First-principles data

monoclinic In2AlPAs2 in Pm
functional: DFT-PBEsol
calculated VBM–CBM gap: 0.43 eV

orthorhombic Al2AsSb in Pmc21
functional: DFT-HSE06
calculated VBM–CBM gap: 1.54 eV

tetragonal Fr2MoOCl5 in I4mm, (100)-oriented surface, film 3.6 angstroms in thickness
functional: HSEsol
calculated VBM–CBM gap: 2.78 eV

monoclinic BaAsF in C2/m, (010)-oriented surface, film 8.9 angstroms in thickness
functional: DFT-HSE06
calculated VBM–CBM gap: 0.74 eV

BaCaS2 in P63/mmc, (11-20) surface, 10.4 Å film
functional: DFT (LDA)
calculated VBM–CBM gap: 1.95 eV

monoclinic CoSI in C2/m
functional: SCAN+rVV10
calculated VBM–CBM gap: 0.67 eV

TiIn, (001) slab, thickness ≈ 10 Å, indexed as {10-10} in the underlying hexagonal cell, Ga substituted for the outermost In
functional: DFT-PBEsol
calculated VBM–CBM gap: 0.00 eV

Ti3Au5 in P4/mmm, (110) surface, 7.2 Å film
functional: DFT-r2SCAN
calculated VBM–CBM gap: 0.00 eV

Sc2RuBi in P4/mmm, (110) surface, 6.9 Å film
functional: r2SCAN+SOC
calculated VBM–CBM gap: 0.00 eV

cubic Rh2ZnGe in Fm-3m, (110)-oriented surface, film 6.3 angstroms in thickness
functional: optB88-vdW
calculated VBM–CBM gap: 0.00 eV

monoclinic HfTaS2Se2 in Cm
functional: HSE06+D3(BJ)
calculated VBM–CBM gap: 0.00 eV

orthorhombic KTlCdSnTe4 in I222, (010)-oriented surface, film 16.8 angstroms in thickness
functional: HISS
calculated VBM–CBM gap: 2.20 eV

CoNiCu2 in R-3m
functional: DFT-HSE06
calculated VBM–CBM gap: 0.00 eV

Zr2WVC4, (11-20) slab, around 8 angstroms thick, outermost zirconium swapped out for hafnium
functional: DFT-PBEsol
calculated VBM–CBM gap: 0.00 eV

tetragonal Sn2HgS3 in I4/mmm
functional: MVS
calculated VBM–CBM gap: 0.00 eV

Fe4Al3, (001) slab, ~10 Å thick ({100} of the parent cubic lattice), outermost Al replaced by Si
functional: DFT-HSE06
calculated VBM–CBM gap: 0.00 eV